DFT results

PBE0-D3(BJ) on r2SCAN+rVV10 geometries run on non-crystalline GeSe2, reaction Se-Se + HCl → Se-Cl + H-Se of one molecule with one Se-Se bond, at one 2.44 Å bond picked as typical, with the attacked Se bonded to 1 Ge and 1 Se, and the leaving Se to 1 Ge and 1 Se at an angle of 93° to the bond (remark: a learned potential made the glass) finished: computed HOMO–LUMO gap at Γ of the initial molecule-free cell = 2.39 eV, computed supercell band gap at Γ with the unreacted molecule nearby = 2.38 eV, computed zone-center band gap of the reacted supercell = 2.37 eV
PBE0-D3(BJ) on r2SCAN+rVV10 geometries run on amorphous TiSi2O6, reaction Si-O + NH3 → Si-NH2 + H-O of one molecule with one Si-O bond, at one 1.64 Å bond picked for a low transition state, with the attacked Si bonded to 4 O, and the leaving O to 1 Si and 1 Ti at an angle of 140° to the bond (remark: a learned potential made the glass) finished: computed HOMO–LUMO gap at Γ of the initial molecule-free cell = 5.93 eV, computed supercell band gap at Γ with the unreacted molecule nearby = 5.80 eV, computed Eg(Γ) at the transition state = 5.90 eV, computed zone-center band gap of the reacted supercell = 6.09 eV
PBE0-D3(BJ) on r2SCAN+rVV10 geometries run on amorphous BN with sp² bonding, reaction B-N + HBr → B-Br + H-N of one molecule with one B-N bond, at one 1.48 Å bond picked for a low product, with the attacked B bonded to 3 N, and the leaving N to 3 B at angles of 102° and 143° to the bond (remark: the glass is a bond-switching model) finished: computed HOMO–LUMO gap at Γ of the initial molecule-free cell = 4.21 eV
PBE0-D3(BJ) on r2SCAN+rVV10 geometries run on SiBCN glass (H atomic fraction 8%, model stoichiometry Si28B24N54C8H10), reaction B-N + HBr → B-Br + H-N of one molecule with one B-N bond, at one 1.46 Å bond picked for a low transition state, with the attacked B bonded to 2 N and 1 C, and the leaving N to 1 B and 2 Si at angles of 109° and 114° to the bond (remark: the glass is a bond-switching model; this glass's gap and easiest reactions may be those of defects; the molecule falls apart with no barrier; the attacked bond doesn't fully break) finished: computed zone-center band gap of the reacted supercell = 4.09 eV
PBE0-D3(BJ) on r2SCAN+rVV10 geometries run on non-crystalline Hf2Si2O5N2, reaction Hf-N + HCl → Hf-Cl + H-N of one molecule with one Hf-N bond, at one 2.12 Å bond picked for a low transition state, with the attacked Hf bonded to 3 O and 2 N, and the leaving N to 1 Si and 2 Hf at angles of 99° and 135° to the bond (remark: a learned potential made the glass) finished: computed HOMO–LUMO gap at Γ of the initial molecule-free cell = 4.96 eV, computed supercell band gap at Γ with the unreacted molecule nearby = 4.98 eV
PBE0-D3(BJ) on r2SCAN+rVV10 geometries run on non-crystalline Si4O5N2, reaction Si-O + HBr → Si-Br + H-O of one molecule with one Si-O bond, at one 1.64 Å bond picked for a low transition state and for a low product, with the attacked Si bonded to 3 O and 1 N, and the leaving O to 2 Si at an angle of 94° to the bond (remark: a learned potential made the glass) finished: computed HOMO–LUMO gap at Γ of the initial molecule-free cell = 5.80 eV, computed supercell band gap at Γ with the unreacted molecule nearby = 5.81 eV, computed Eg(Γ) at the transition state = 5.27 eV, computed zone-center band gap of the reacted supercell = 5.78 eV
PBE0-D3(BJ) on r2SCAN+rVV10 geometries run on non-crystalline Al2SiO5, reaction Al-O + HBr → Al-Br + H-O of one molecule with one Al-O bond, at one 1.81 Å bond picked as typical, with the attacked Al bonded to 4 O, and the leaving O to 3 Al at angles of 110° and 115° to the bond (remark: a learned potential made the glass; the attacked bond doesn't fully break) finished: computed Eg(Γ) at the transition state = 6.41 eV
PBE0-D3(BJ) on r2SCAN+rVV10 geometries run on amorphous SiC:H dielectric whose H atomic fraction is 42% (represented by Si40C44H60), reaction Si-Si + H2S → Si-SH + H-Si of one molecule with one Si-Si bond, at one 2.39 Å bond picked as typical, with the attacked Si bonded to 1 H, 2 C and 1 Si, and the leaving Si to 2 C and 2 Si at angles of 95°, 115° and 130° to the bond (remark: the glass is a bond-switching model) finished: computed HOMO–LUMO gap at Γ of the initial molecule-free cell = 4.35 eV, computed supercell band gap at Γ with the unreacted molecule nearby = 4.38 eV, computed Eg(Γ) at the transition state = 3.95 eV, computed zone-center band gap of the reacted supercell = 4.53 eV